DFT results

Calculations on a complex of B incorporated on the Al sublattice and Sc incorporated on the Al sublattice in aluminum nitride (AlN) (charge -1, spin 1/2, about C1 symmetry, nucleus: Al with 4 N at 1.82 to 1.90 Å, 3.25 Å from the atom with the most spin) with PBEsol on HSE06 geometries yield a ²⁷Al nuclear quadrupole coupling constant (NQCC) of -3.88 MHz and a ∫(ρ↑ − ρ↓) dV over the atom's Voronoi cell of 0.012 electrons.
Calculations on Li on Al's site in α-Al2O3 [R-3c] (charge -1, spin 1/2, about C1 symmetry, nucleus: Al with 6 O at 1.83 to 1.97 Å, 1.87 Å from the atom with the most spin) with DD-PBE0 on HSE06 geometries yield a ²⁷Al nuclear quadrupole coupling constant (NQCC) of -2.37 MHz and a ∫(ρ↑ − ρ↓) dV over the atom's Voronoi cell of -0.008 electrons.